Computed values

alpha-quartz GeO2 (P3121, #152), complex formed by Ge-site Si and Ge-site Si (SiGe–SiGe), charge 0, atom: Si with 4 O at 1.62 to 1.63 Å, part of the defect; PBEsol ΔSCF on r2SCAN geometries (remark: such values missed their lab check; the frozen core may make Si's shifts 10 to 20% too large); Si 2p binding energy minus that of silicon substituting for germanium in charge state 0: 0.07 eV
cubic AuAl2 (Fm-3m, #225), vacancy-assisted Sn migration, Al-site species + V_Al pair, chemical-potential range cut off by elemental precipitation or spontaneous vacancies, stability against other compounds not imposed; PBEsol on r2SCAN geometries (remark: the same calculation in r2SCAN missed its lab check; diffusion in real samples may be far faster); Q with thermal equilibrium vacancies (Au-rich limit): 1.87 eV; Q with thermal equilibrium vacancies (Al-rich limit): 2.55 eV
gaseous HOCH2CH2OH, name: ethylene glycol; G0W0@ωB97X-D3(BJ)//ωB97X-D3(BJ); ionization energy of occupied level 7, counted from the highest, degenerate levels grouped: 16.4 eV; ionization energy of occupied level 8, counted from the highest, degenerate levels grouped: 17.2 eV; ionization energy of occupied level 9, counted from the highest, degenerate levels grouped: 18.4 eV
acetylacetone (enol) adsorbed on bare Si(111), with adatoms and rest atoms (2×2), intact molecule, surface coverage 0.65 nm^-2; ωB97M-V//r2SCAN+rVV10 (remark: the same calculation in r2SCAN+rVV10 missed its lab check; at best metastable, as a reacted form is lower in r2SCAN+rVV10); adsorption energy (negative if bound): -2.41 eV
Tl atom dissolved interstitially in amorphous Al2O3, charge 0 e, most stable site in each amorphous cell, cell-averaged; r²SCAN (remark: a learned potential made the glass; charge or spin leaves the guest in some cells); net atomic charge of Tl from Bader analysis: 0.27 e; total magnetisation: 1 Bohr magnetons
amorphous InGaZnO4, O atom (bonded to 2 Ga and 1 Zn; 2.87 Å from the defect) at interstitial H (charge -1; as H on metal; nearest metals In at 1.8 Å, In at 2.2 Å, Zn at 2.4 Å, Ga at 3.1 Å and Ga at 3.3 Å); HSE06 on r2SCAN geometries (remark: such values missed their lab check; a learned potential made the glass; usually not the lowest form at this charge; includes a lasting rearrangement of the glass); nuclear quadrupole coupling constant C_Q of ¹⁷O: 6.09 MHz
CuAu-I ordered InGaAs2 (P-4m2), Au on Ga's site, In and Ga in alternate (001) planes (the real alloy is mostly random), charge 0; r²SCAN (remark: such values missed their lab check, which had only other elements; one k-point can split like atoms by about 0.3 eV); average initial-state In 3d core-level shift (CLS, binding-energy scale) from pristine bulk for 4 atoms in the shell 4.1 Å from the defect center, lower in value of the shell's 2 environments: -0.04 eV; average initial-state In 3d core-level shift (CLS, binding-energy scale) from pristine bulk for 4 atoms in the shell 4.1 Å from the defect center, higher in value of the shell's 2 environments: 0.02 eV; initial-state chemical shift of the Ga 2p binding energy with respect to the defect-free host, averaged over 4 atoms located 4.3 Å from the center of the defect: -0.22 eV
monoclinic (P21/c) Hf0.5Zr0.5O2 with Sn on 6.25% of the cation sites, clamped to the polar phase's (111) plane at 0% biaxial strain, in its own lowest orientation, one quasi-random Hf15Zr15Sn2O64 cell; GGA-PBEsol (remark: not checked against measurements; the monoclinic phase is strongly distorted); ΔE vs. polar Pca21 film: 24.0 meV per formula unit